{"formula": "aminated m-HfO2(001) (3.8 μ-NH2 and 3.8 μ-OH per nm²)", "case": "tricarbonyl(trimethylenemethane)ruthenium adsorbed, surface cell area 1.06 nm²", "xc": "r2SCAN+rVV10", "remark": "a lower, reacted state exists; the slab has a lower form", "d(O_ads–Hf_surf), shortest [Å]": 2.98, "Bader net charge of the adsorbate [e]": -0.02}